Formula & Case & Functional & Remark & E$_{a}$(vacancy hop) − E$_{a}$(Cu self-hop), from barrier difference minus vacancy binding [eV] \\
\hline
substitutional Ga on the Cu site in amorphous Cu$_{50}$Zr$_{50}$ & averaged over sites & r2SCAN meta-GGA & this method missed its lab check; a learned potential made the glass; some hops end in hardly any well; only 1 site gave a value; sites were chosen for an easy hop of the host's atom & -0.28 \\